DFT results

* B4PN3 in Imm2: rev-vdW-DF2 (remark: doubtful: the cell and its end members may not have kept one structure) energy of mixing from BN and BP in the Fmm2 structure 290.9 meV/atom